DFT results

According to r²SCAN, a neutral Co-on-Rh antisite in RuRhCo (I4mm, No. 107) (27-atom supercell, referenced to the pure elements) has a defect formation energy of 0.41 eV.
According to PBEsol, the SrGaN (100) surface (P4/nmm, No. 129) (13.2 Å slab) has a DOS near E_F (about ±0.2 eV) of 0.147 states/eV per atom.
According to optPBE-vdW, the Pd₅Ag₇ (100) surface (C2/m, No. 12) (19.3 Å slab) (remark: doubtful: it includes the strain energy of another functional's geometry) has a specific surface energy of 1.22 J m⁻².
At the PET-OMAD-S (machine-learned potential) level, PdPtGe (P6₃mc, No. 186) shows a lowest zone-centre optic mode frequency (negative when imaginary) of 78.29 1/cm.
At the PBEsol level, HfFeIr₂CoNiGa₂ (I2₁2₁2₁, No. 24) shows a magnetic moment of 0.41 Bohr magnetons per atom.
At the r²SCAN level, Co replacing Fe in FePd₅Sb (P4/mmm, No. 123) (1 out of 4) shows a DOS near E_F (about ±0.4 eV) of 0.396 states/eV per atom, a degree of spin polarisation around E_F of -3.93 %, a net magnetic moment of the simulation cell (spin only) of 1.587 μ_B and a largest atomic spin magnetic moment of 3.596 μ_B.
At the r²SCAN level, a neutral Sn vacancy (next to 2 Ge and 2 Si) in SnGe₆Si (Cm, No. 8) (32-atom supercell) shows an average outward displacement of the defect's nearest neighbors of -0.188 Å and a largest atomic shift in the host crystal of 0.395 Å.
At the OFR2 level, a neutral Ni vacancy (next to 8 Al, 2 Co and 4 Rh) in Rh₃CoNi₃Al₇ (P1, No. 1) (28-atom supercell, referenced to the pure elements) (remark: doubtful: it includes the strain energy of another functional's geometry) shows a defect formation energy of 0.91 eV.
According to PBEsol, Mg₃ZnS₃Te (Pmm2, No. 25) has a V/N of 23.9 Å³/atom.
At the r²SCAN+SOC level, Zr substituting for Nb in Nb2Ge (I4/mcm) (1 in 16) shows a substitution energy E_sub of -0.52 eV.
According to PBEsol, Li replacing Cu in GdAgCu₄ (F4̄3m, No. 216) (1 out of 16) has a DOS near E_F (about ±0.4 eV) of 0.492 states/eV per atom, a degree of spin polarisation around E_F of -11.80 %, a net magnetic moment of the simulation cell (spin only) of 28.75 μ_B and a largest atomic spin magnetic moment of 7.010 μ_B.
At the PBEsol level, CaMnRuGe₂ (I4̄m2, No. 119) shows a lowest zone-centre optic mode frequency (negative when imaginary) of 114.4 1/cm.
According to SevenNet-0 (machine-learned potential), LaNiPt3Ga6 (P-6m2) has a G_VRH of 21.17 GPa, an aggregate Young's modulus Y (VRH) of 59.86 GPa, a single-crystal elastic constant C11 of 143.1 GPa, a single-crystal elastic constant C12 of 100.4 GPa, a single-crystal elastic constant C13 of 106.1 GPa and a single-crystal elastic constant C33 of 135.4 GPa.
According to PBEsol, Ta₄C₂SbAs (P6̄m2, No. 187) has a V/N of 14.7 Å³/atom.
According to r²SCAN, P replacing N (2-fold site) in AgC₂N₂H₄S (P1̄, No. 2) (1 out of 12) (remark: doubtful: the cell isn't fully relaxed) has a substitution energy E_sub of 1.45 eV.
At the HISS level, a neutral Te vacancy (next to 3 Hf) in a sheet of Hf₂NbTe₆ (27-atom supercell) shows a work function Φ of 4.87 eV.
According to PET-MAD-S 1.6 (machine-learned potential), the HfPdSb (010) surface (Pnma, No. 62) (6.5 Å slab) has a specific surface energy of 1.18 J m⁻².
At the vdW-DF2 level, the Mg₅La₄Y (110) surface (P4/mmm, No. 123) (11.0 Å slab) (remark: doubtful: it includes the strain energy of another functional's geometry) shows a specific surface energy of 0.74 J m⁻².
At the PBEsol level, YAuAgAl (F4̄3m, No. 216) shows a DOS near E_F (about ±0.4 eV) of 0.376 states/eV per atom.
At the HISS level, a neutral As vacancy (next to 2 B and 2 Ga) in InGa₄BAs₆ (P4̄m2, No. 115) (24-atom supercell) shows a net magnetic moment of the simulation cell (spin only) of 1 μ_B and a largest atomic spin magnetic moment of 0.225 μ_B.
According to HSE06, the BaSrCa₂Sb₂O (100) surface (I4mm, No. 107) (9.6 Å slab) has a theoretical bandgap energy of 0.67 eV.
At the r²SCAN+rVV10 level, a neutral Si-on-Al antisite (8-fold site) in Fe₂AlSi (Pm3̄m, No. 221) (32-atom supercell) shows a DOS near E_F (about ±0.4 eV) of 0.740 states/eV per atom.
According to r²SCAN+rVV10, Co substituting for Ni in NiCu2Al2 (R-3m) (1 in 7) (remark: doubtful: it includes the strain energy of another functional's geometry) has a substitution energy E_sub of 0.12 eV.
According to r²SCAN, a neutral Si vacancy (8-fold site) in C49 TiSi₂ (30-atom supercell) has an average outward displacement of the defect's nearest neighbors of -0.016 Å and a largest atomic shift in the host crystal of 0.087 Å.